Computed values

Measurements on bulk GaP (F-43m) find a smallest direct gap of 2.74 eV (approximate). Calculations on the (110) surface of zinc-blende GaP [F-43m] (3.9 Å film) with DFT (PBEsol) yield a theoretical minimum vertical band gap of 1.994 eV.